r2SCAN meta-GGA gives a neutral vacant In site (next to 2 Ag, 6 In and 3 Ni) in NiAg3In6 (P3m1) (30-atom cell, μi = μi(pure element)) (remark: doubtful) a formation enthalpy of -0.05 eV.

PET-OMat-S+D3(BJ) (machine-learned potential) gives a neutral vacant Se site (next to 1 Hf and 2 Sn) in HfSnPtSe6 (Cm) (27-atom cell, μi = μi(pure element)) a formation enthalpy of 1.78 eV.

HSE06 hybrid DFT predicts that a neutral Li-on-As antisite in Li2BaAs2 (I4/mmm) (45-atom cell, from the pure elements) (remark: doubtful: it includes the strain energy of another functional's geometry) has a formation enthalpy of 1.99 eV.

DFT (PBEsol) gives a neutral H interstitial in RhZn15 (P312) (rhodium-rich, 48 atoms/cell) a formation enthalpy of 0.61 eV.

vdW-DF-cx gives a neutral vacant Nb site (site 1 of 4) in Zr3Nb4N7 (Cm) (42-atom cell, μi = μi(pure element)) (remark: doubtful: it includes the strain energy of another functional's geometry) a formation enthalpy of 1.38 eV.

AM05 predicts that neutral antisite Ba on the Ga sublattice (site 2 of 5) in Ba2InGa7 (P-4m2) (30-atom cell, μi = μi(pure element)) (remark: doubtful: it includes the strain energy of another functional's geometry) has a formation enthalpy of 1.42 eV.

HSE06 hybrid DFT predicts that neutral antisite Nb on the Ru sublattice in Ta2NbWRu2 (Cmmm) (24-atom cell, μi = μi(pure element)) (remark: doubtful: it includes the strain energy of another functional's geometry) has a formation enthalpy of 0.07 eV.

DFT (PBEsol) predicts that a neutral vacant Nb site (site 1 of 3) in Nb5Ir4Zn (P4/mmm) (40-atom cell, μi = μi(pure element)) has a formation enthalpy of 2.61 eV.

r2SCAN meta-GGA predicts that a neutral vacant Cr site (next to 8 V) in V3Cr5 (P4/mmm) (chromium-rich, 32 atoms/cell) has a formation enthalpy of 2.69 eV.

r2SCAN meta-GGA predicts that a neutral H interstitial in AcCoOsO6 (P312) (27-atom cell, μi = μi(pure element)) has a formation enthalpy of -0.53 eV.

SevenNet-l3i5 (machine-learned potential) predicts that a neutral Si vacancy (site 1 of 2) in SnSiGe2 (C222) (24-atom cell, from the pure elements) has a formation enthalpy of 1.18 eV.

MS1 gives a neutral vacant Cs site in Cs2SnHgBr6 (Fm-3m) (40-atom cell, μi = μi(pure element)) (remark: doubtful: it includes the strain energy of another functional's geometry) a formation enthalpy of 3.45 eV.

PET-OMAD-S (machine-learned potential) predicts that a neutral Pt interstitial in Sr2PtH4 (I4/mmm) (35-atom cell, μi = μi(pure element)) has a formation enthalpy of -0.33 eV.

DFT (PBEsol) predicts that neutral antisite Si on the Hf sublattice in hafnon (HfSiO4) (36-atom cell, μi = μi(pure element)) has a formation enthalpy of 7.01 eV.

r2SCAN+D3(BJ)-ATM predicts that neutral antisite Si on the C sublattice in GeSiCSn (I212121) (32-atom cell, μi = μi(pure element)) has a formation enthalpy of 0.10 eV.

MACE-MPA-0 (machine-learned potential) gives a neutral vacant Lu site in Lu2TiO5 (C2/c) (32-atom cell, μi = μi(pure element)) a formation enthalpy of 11.68 eV.

DFT (PBEsol) gives a neutral Mo-on-W antisite (next to 12 Co, 1 Nb and 3 W) in NbW2MoCo8 (P3m1) (36-atom cell, from the pure elements) a formation enthalpy of 0.06 eV.

DFT (PBEsol) predicts that a neutral vacant Hf site (site 5 of 5) in TiHf5NbC7 (Cm) (42-atom cell, μi = μi(pure element)) has a formation enthalpy of 9.88 eV.

optPBE-vdW gives a neutral H interstitial in Ti2Rh9Cu (P4/mmm) (48-atom cell, μi = μi(pure element)) (remark: doubtful: it includes the strain energy of another functional's geometry) a formation enthalpy of 0.24 eV.

rMS-RPBEl gives a neutral vacant vanadium site in TiVAl2 (P4/mmm) (36-atom cell, μi = μi(pure element)) (remark: doubtful: it includes the strain energy of another functional's geometry) a formation enthalpy of 1.76 eV.

HSE06 hybrid DFT gives neutral antisite Zr on the Hf sublattice (site 2 of 6) in Hf6ZrNbN8 (Cm) (48-atom cell, μi = μi(pure element)) (remark: doubtful: it includes the strain energy of another functional's geometry) a formation enthalpy of -0.25 eV.

BLYP gives a neutral F vacancy (site 2 of 2) in a sheet of ReOF2 (32-atom cell, from the pure elements) (remark: doubtful: it includes the strain energy of another functional's geometry) a formation enthalpy of 3.36 eV.

MACE-MPA-0 (machine-learned potential) predicts that neutral antisite Ni on the Si sublattice in ZrNi5Si (P4/mmm) (28-atom cell, μi = μi(pure element)) has a formation enthalpy of 2.55 eV.

MACE-MPA-0 (machine-learned potential) gives a neutral O interstitial in Sr3Al2Hf3O12 (R3) (40-atom cell, μi = μi(pure element)) (remark: doubtful: the cells may differ in a second way, such as a distortion that only some of them made, so their differences needn't come from the stated change) a formation enthalpy of -0.44 eV.

r2SCAN+rVV10 predicts that a neutral Al interstitial in CoPt2Al4 (R-3m) (28-atom cell, from the pure elements) has a formation enthalpy of 1.38 eV.

rev-vdW-DF2 predicts that a neutral Sb-on-Pd antisite (site 2 of 2) in Pd6InSb (P-6m2) (24-atom cell, from the pure elements) (remark: doubtful: it includes the strain energy of another functional's geometry) has a formation enthalpy of 1.40 eV.

r2SCAN meta-GGA predicts that a neutral vacant Al site (site 3 of 3) in HfCo4Al3 (P4/mmm) (32-atom cell, μi = μi(pure element)) (remark: doubtful) has a formation enthalpy of 3.94 eV.

PET-OMat-S (machine-learned potential) gives neutral antisite B on the Ni sublattice in ScIr2NiB (P4/mmm) (30-atom cell, μi = μi(pure element)) a formation enthalpy of 0.36 eV.

r2SCAN meta-GGA gives a neutral Y vacancy (next to 4 Sc and 8 Y) in MgY2Sc (P4mm) (32-atom cell, from the pure elements) a formation enthalpy of 2.30 eV.

DFT-LDA gives a neutral C interstitial in Y5AgCu2 (I4/mcm) (32-atom cell, μi = μi(pure element)) (remark: doubtful: it includes the strain energy of another functional's geometry) a formation enthalpy of -0.23 eV.

r2SCAN+rVV10 predicts that a neutral vacant Sb site (site 5 of 6) in In2GaAl3Sb6 (Pm) (24-atom cell, μi = μi(pure element)) (remark: doubtful: it includes the strain energy of another functional's geometry) has a formation enthalpy of 3.01 eV.

DFT (PBEsol) gives a neutral vacant Pd site in Fe3PtPd2 (Cmmm) (36-atom cell, μi = μi(pure element)) a formation enthalpy of 2.30 eV.